First-principles data

| Compound | Theory | Smallest bond length between C of the adsorbate and Mo of the surface [Å] | Smallest bond length between H of the adsorbate and Mo of the surface [Å] | Smallest bond length between O of the adsorbate and Mo of the surface [Å] | Length of the longest C-C bond within the adsorbed species [Å] | r(C–O) within the adsorbate [Å] |
|---|---|---|---|---|---|---|
| CH3CH(CH2)OH adsorbed on Mo(110) | rev-vdW-DF2 | 2.31 | 2.12 | 2.32 | 1.52 | 1.52 |